Computed values

short-circuited Pt/PbTiO₃/Pt heterostructure (tetragonal P4mm film, all layers (001)-oriented), 17 cation planes thick, ending in PbO, fcc Pt strained to fit the film, abrupt single-domain model, with Ca in place of all the outermost cations at its top interface, polarized toward the top interface, planes counted from the interface that the polarization points away from by r²SCAN+rVV10 (remark: not checked against measurements) -> out-of-plane polar cation–anion displacement δz in cation plane 7 0.25 Å, out-of-plane polar cation–anion displacement δz in cation plane 8 0.21 Å, out-of-plane polar cation–anion displacement δz in cation plane 9 0.25 Å, out-of-plane polar cation–anion displacement δz in cation plane 10 0.21 Å, out-of-plane polar cation–anion displacement δz in cation plane 11 0.25 Å, out-of-plane polar cation–anion displacement δz in cation plane 12 0.21 Å
a shorted capacitor of tetragonal (P4mm) KNbO3 (001) between Pd(001) electrodes, 17 cation planes thick, ending in NbO2, fcc Pd strained to fit the film, abrupt single-domain model, planes counted from the interface that the polarization points away from by r²SCAN+rVV10 (remark: not checked against measurements) -> out-of-plane polar cation–anion displacement δz in cation plane 7 0.13 Å, out-of-plane polar cation–anion displacement δz in cation plane 8 0.08 Å, out-of-plane polar cation–anion displacement δz in cation plane 9 0.13 Å, out-of-plane polar cation–anion displacement δz in cation plane 10 0.08 Å, out-of-plane polar cation–anion displacement δz in cation plane 11 0.13 Å, out-of-plane polar cation–anion displacement δz in cation plane 12 0.07 Å
a shorted capacitor of wurtzite AlN (0001) between W(110) electrodes, 10 cation planes thick, bcc W strained to fit the film, abrupt single-domain model, planes counted from the interface that the polarization points away from by r²SCAN+rVV10 (remark: not checked against measurements) -> out-of-plane polar cation–anion displacement δz in cation plane 7 0.60 Å, out-of-plane polar cation–anion displacement δz in cation plane 8 0.60 Å, out-of-plane polar cation–anion displacement δz in cation plane 9 0.60 Å, out-of-plane polar cation–anion displacement δz in cation plane 10 0.64 Å
wurtzite-structured GaN(0001) thin film with ruthenium (0001) top and bottom electrodes shorted together, 8 cation planes thick, hcp Ru strained to fit the film, abrupt single-domain model, planes counted from the interface that the polarization points away from by r²SCAN+rVV10 (remark: not checked against measurements) -> out-of-plane polar cation–anion displacement δz in cation plane 7 0.64 Å, out-of-plane polar cation–anion displacement δz in cation plane 8 0.70 Å